Simulation summary

compound; theory; remark; result
Co(CO)* → Co* + CO* on the Co(0001) surface; rev-vdW-DF2; -; "Co-O distance in the transition state (breaking bond) 2.92 Å; magnitude of the transition state's imaginary frequency (rigid slab) 32 cm-1; net Bader charge on the adsorbate in the transition state -0.31 e; zero-point correction to the forward barrier 0.00 eV"
ligand dissociation Co(CH3C(O)CHC(CH2)O)* → Co* + CH3C(O)CHC(CH2)O* on the mixed Al/Co-terminated (110) face of CoAl; rev-vdW-DF2; "the saddle has no imaginary mode on a rigid slab; the program warned about an electronic state"; "Co-O distance in the transition state (breaking bond) 2.30 Å; net Bader charge on the adsorbate in the transition state -2.12 e; zero-point correction to the forward barrier -0.04 eV"